Simulation summary

We ran DD-PBE0 on HSE06 geometries on the fluorine–nitrogen complex (Fᵢ–N(O)) in m-HfO₂ (charge -1, spin 1/2, on the O site with 3 Hf at a mean 2.08 Å, about C1 symmetry, nucleus: O with 4 Hf at 2.12 to 2.29 Å, 2.65 Å from the atom with the most spin) (remark: this charge is never the stable one) and found that its isotropic part of the ¹⁷O hyperfine tensor is -12.8 MHz, its ¹⁷O dipolar hyperfine coupling T (A∥ = a_iso + 2T) is -3.78 MHz, its ¹⁷O quadrupolar coupling constant CQ is -0.86 MHz and its N↑ − N↓ in the atom's Voronoi cell is 0.022 electrons.
We ran hybrid DFT (HSE06) on the magnesium–boron complex (Mg(Si)–B(Si)) in quartz (SiO₂) (P3₂21) (charge -2, spin 1/2, about C1 symmetry, nucleus: O with 1 B at 1.47 Å and 1 Mg at 2.00 Å, with the most spin) and found that its isotropic part of the ¹⁷O hyperfine tensor is -48.1 MHz, its ¹⁷O dipolar hyperfine coupling T (A∥ = a_iso + 2T) is -133 MHz, its ¹⁷O quadrupolar coupling constant CQ is -14.9 MHz, its η is 0.58, its N↑ − N↓ in the atom's Voronoi cell is 0.892 electrons and its s-projected spin magnetization within the atom's PAW sphere is 0.013 electrons.